Formula; Symmetry; Theory; Birefringence; Refractive index n
cesium bismuth titanium oxide CsBiTi₂O₆; P4/mmm; r²SCAN, of the electrons alone; 0.082; 2.078